Compound & Space group & System & Functional & Remark & Result \\
\hline
LiPoO2Br & P21/m & (001) surface, 14.4 Å film & DFT-PBEsol & - & electron affinity (EA) 4.1 eV \\
Co2SrGeP & I4mm, No. 107 & Ge-site Zn, substitution level 1/5 & r2SCAN+SOC & doubtful: it includes the strain energy of another functional's geometry & substitution energy E_sub 0.8 eV \\
Tl3AsSe2S & Cm & - & PET-OMAD-S (machine-learned potential) & - & bulk modulus B 23 GPa \\
CuMn2As2O8 & P-1, No. 2 & (001) surface plane, film thickness 18.5 Å & HSE12 & - & total magnetic moment per atom 0.8 μB per atom \\
CuBaSe2 & - & film, in (001) orientation,, ~9 Å thick, indexed on the ordered crystal's axes, outermost Se replaced by Te & DFT-HSE06 & - & calculated bandgap 0.0 eV \\
barium tungsten oxide (BaWO4) & C2/c, No. 15 & O-site Si, substitution level 1/16 & DFT-PBEsol & doubtful: the cells may differ in a second way, such as a distortion that only some of them made, so their differences needn't come from the stated change & calculated largest energy gap near the Fermi level 0.882 eV; calculated energy gap between occupied and unoccupied states 0.330 eV \\
Zn7PdCa2 & P-4m2, No. 115 & neutral Pd-on-Zn antisite defect (site 1 of 5), 30-atom simulation cell, with respect to the elemental phases & DFT-HSE06 & doubtful: it includes the strain energy of another functional's geometry & defect formation energy -1.0 eV \\
scandium digermanide (ScGe2) & Cmcm, No. 63 & (001) surface plane, film thickness 7.6 Å & HISS & - & E_vac − EF 4.2 eV \\
Na3Tl2Br5 & C2/m & neutral Br vacancy (4-fold site), 30-atom cell & DFT-PBEsol & - & total magnetization of the cell 1 μB; largest on-site spin moment 0.098 μB \\
Sn2Al3RhSc3 & - & film, in (10-10) orientation,, thickness t ≈ 12 Å (ordered-cell indices) & DFT-PBEsol & - & E_vac − EF 3.7 eV \\
CdUO4 & Cmmm, No. 65 & neutral O-site vacancy (3-fold site), 24-site supercell & DFT-PBEsol & doubtful & largest on-site spin moment 0.625 μB \\
Mg3Ga2GeO8 & Cm & neutral O vacancy (site 4 of 8), 28-atom cell & DSH & - & calculated largest energy gap near the Fermi level 4.352 eV; calculated energy gap between occupied and unoccupied states 4.352 eV \\
Y3Sc3P2As3Sb & Cm & - & PET-OMat-S (machine-learned potential) & - & bulk modulus B 76 GPa \\
TiWMo4Cr2C8 & Fmm2 & - & DFT-PBEsol & - & calculated bandgap 0.0 eV \\
ZrP2O6F2 & - & neutral F vacancy in a sheet, 33-atom cell & HISS & doubtful & ionisation energy 7.9 eV \\
BiMg6SbN & F-43m, No. 216 & - & DFT-HSE06 & - & density of states within about 0.4 eV of the Fermi energy 0.346 states/eV per atom; mixing enthalpy with respect to Fm-3m Mg6Bi2N and Fm-3m Mg6Sb2N 3.436 meV atom⁻¹ \\
AlTa2Hf2C3 & P6_3/mmc, No. 194 & - & BEEF-vdW & - & density of states within about 0.4 eV of the Fermi energy 0.259 states/eV per atom \\
ordered Mg0.2Zn0.8Se0.8Te0.2 & Imm2, No. 44 & - & DFT-PBEsol & - & formation enthalpy -0.7 eV/atom \\
Ga2ScLa & Fm-3m, No. 225 & (110) surface plane, film thickness 5.0 Å & DFT-HSE06 & - & calculated bandgap 0.0 eV \\
Cd4BeS5 & I-4, No. 82 & - & DFT-r2SCAN & - & volumetric mass density 4.526 g/cc; avg. NN distance rNN 2.335 angstrom; unit-cell edge length a 8.930 angstrom; unit cell dimension c 5.696 angstrom; avg. NN distance (S) 2.216 angstrom \\
Sc3S2 & R-3m & (11-20) surface, 7.1 Å film & DFT-HSE06 & - & density of states within about 0.2 eV of the Fermi energy 0.565 states/eV per atom \\
PdAg5 & Cmmm & (100) surface, 4.0 Å film & r2SCAN+SOC & - & E_vac − EF 4.5 eV \\
Ga2Mo2C & P6_3/mmc, No. 194 & Mo-site Al, x_Al = 8.33% & DFT-HSE06 & - & density of states within about 0.4 eV of the Fermi energy 0.292 states/eV per atom \\
Fr2HgF2Cl2 & I4/mmm & - & DFT-r2SCAN & - & calculated bandgap 2.7 eV \\